DFT results

bixbyite In2O3 (Ia-3), vacancy of In, charge -2, spin 1/2, on the In site with 6 O at a mean 2.19 Å, about C1 symmetry, nucleus: In with 6 O at 2.11 to 2.24 Å, 2.23 Å from the atom with the most spin by r2SCAN on HSE06 geometries (remark: this charge is never the stable one; the isotropic part lacks core polarization) -> A_iso(¹¹⁵In) -148 MHz, ¹¹⁵In anisotropic HF coupling A_aniso (A∥ = A_iso + 2A_aniso) 1.01 MHz
InGaZnO4 (P2/m), interstitial F, Ga and Zn ordered in rows, charge 0, spin 1/2, about Cs symmetry, nucleus: In with 6 O at 2.16 to 2.25 Å, 5.15 Å from the atom with the most spin by hybrid DFT (HSE06) (remark: the isotropic part lacks core polarization) -> A_iso(¹¹⁵In) -7.87 MHz, ¹¹⁵In anisotropic HF coupling A_aniso (A∥ = A_iso + 2A_aniso) 0.09 MHz